Within LC-ωPBE-D3(BJ)/SMD//B3LYP-D4, aqueous-phase Ge-O bond scission by HF in the SiGe oxide model cluster Ge(OH)3-OSiH3 (associative path, 1 extra explicit water, 1 M etchant) (remark: this method missed its lab check; a structure keeps a stray imaginary mode) is found to have a ΔG(INT1, adduct) at 25 °C relative to separated reactants of 11.7 kJ/mol.

The reaction GeCl2(g) + H* → GeHCl2* (insertion in a surface bond) at a surface Si atom on H-passivated Si(111) (1.15 nm² simulation cell) was studied in HSE06-D3(BJ)//r2SCAN+rVV10 (remark: not checked against measurements), where its adsorption energy of the reactant before it reacts (negative values mean binding) equals -0.59 eV and its energy of reaction, from isolated reactants to product equals -1.16 eV.